monoclinic Ag4 Ge1 Se2 Si1 Te4 in Cm, #8 | r²SCAN | excess enthalpy over a mechanical mixture of Cmc21 Ag2GeSeTe2 and Cmc21 Ag2SiSeTe2 -1.265 meV per atom